bare TiN(100), bis(ethylcyclopentadienyl)ruthenium adsorbed on a full inhibitor layer of benzotriazole (bound by benzotriazole → C6H4N3* + ½ H2; 5.0 per nm²), less one molecule per cell,, 1.78 nm² cell
functional: r2SCAN+rVV10
shortest H–C distance between the molecule and an inhibitor (H in the molecule, C in the inhibitor): 2.67 Å
h(Ru) of the precursor above the uppermost heavy atom of the unperturbed layer: 2.9 Å
total Bader charge of the adsorbed molecule: 0.00 e

clean (111) surface of copper, tetrakis(dimethylamido)hafnium adsorbed on a full inhibitor layer of 1-hexyne (bound by BuCCH → C6H9* + ½ H2; 6.1 per nm²), surface cell area 1.48 nm²
functional: r2SCAN+rVV10
shortest H–C distance between the molecule and an inhibitor (H in the molecule, C in the inhibitor): 2.72 Å
h(Hf) of the precursor above the uppermost heavy atom of the unperturbed layer: 4.3 Å
total Bader charge of the adsorbed molecule: 0.01 e

clean (110) surface of molybdenum, tricarbonyl(cycloheptatriene)molybdenum adsorbed on a full inhibitor layer of butanethiol (bound by BuSH → C4H9S* + ½ H2; 5.9 per nm²), surface cell area 1.54 nm²
functional: r2SCAN+rVV10
shortest H–C distance between the molecule and an inhibitor (H in the molecule, C in the inhibitor): 2.73 Å
h(Mo) of the precursor above the uppermost heavy atom of the unperturbed layer: 3.7 Å
total Bader charge of the adsorbed molecule: -0.12 e